r2SCAN gives Sc substituting for Cu at the Σ5 (210)[001] symmetric tilt grain boundary in fcc Cu (one Sc atom per 0.14 nm² of boundary, pulled along its normal at 0 K with the lateral lattice held, 30-site bicrystal 3.6 Å across at its narrowest with boundaries 12 Å apart) (remark: not checked against measurements; the boundary with Sc gave way in part first, so it may depend much on the loading steps) a change in the ideal tensile strength from the clean boundary's of -32.0 %.